PBEsol gives rock-salt HfN [Fm-3m] a Voigt-Reuss-Hill Poisson ratio ν_VRH of 0.253, a vL (polycrystal) of 6.098 km s⁻¹, a polycrystalline shear wave velocity of 3.506 km s⁻¹ and a Debye temperature from elastic wave velocities of 516.4 K. Measurements on it find a Poisson's ratio of 0.25 (cubic) and a Debye temperature of 291 K (NaCl type, 298 K, diffraction, X-ray Debye-Waller factors).